CsCaSCl [R3m, rhombohedral] (cell parameters taken from CaTlSCl) was studied in optPBE-vdW (remark: without LO-TO splitting), where its maximum zone-center phonon frequency (no LO-TO splitting) equals 276 cm-1.

Within vdW-DF-cx, V5Al [Cmmm] is found to have a cell volume per atom of 13.5 Å3/atom.

Within r2SCAN+D3(BJ), Sb2Se2Te [R3m, rhombohedral] (+2.4% [1-100] uniaxial strain) is found to have a strain energy per atom of 3.324 meV per atom and a uniaxial stress σ (positive in tension) of 1.526 GPa.

Within EAM (force field), W2TaTi [Pmmm, orthorhombic] (remark: without LO-TO splitting) is found to have a maximum zone-center phonon frequency (no LO-TO splitting) of 282 cm-1.

Within vdW-DF2, SnHgAg2S4 [I-42m, tetragonal] (+1% [001] uniaxial strain) is found to have a cell volume per atom of 27.9 Å3/atom.

ordered ZnS0.5Te0.5 [R3m, rhombohedral] ([0001]–[1-100] shear strain: +3.6%) was studied in HSE06, where its wavenumber of the lowest-lying optical phonon at the Brillouin zone centre (negative if imaginary) equals 36.69 cm-1.

AgPdRhTi [Pmmm, orthorhombic] was studied in r²SCAN, where its cell volume per atom equals 15.0 Å3/atom.

ZrSi5C6 [R3] was studied in GFN1-xTB (tight binding), where its cell volume per atom equals 12.0 Å3/atom.